crystal; system; functional; remark; initial-state O 1s core-level shift (CLS) from the mean O binding energy in the defect-free film [eV]; initial-state O 1s core-level binding energy shift relative to the same atom in the defect-free structure [eV]
amorphous InGaZnO4 (cooled at 3 K/ps); "O atom (bonded to 2 In, 1 Ga and 1 Zn; 2.87 Å from the defect) at an O vacancy holding one H (charge +1; as H on metal; the missing O was bonded to 2 In and 1 Zn; nearest metals Zn at 1.8 Å, In at 2.1 Å, In at 2.1 Å, Ga at 3.3 Å and Zn at 3.5 Å)"; DFT (r2SCAN); "not checked against measurements; a learned potential made the glass; without the cell's charged background, about 0.2 eV higher per unit of positive charge; with the core hole its sign may differ"; 0.66; 0.23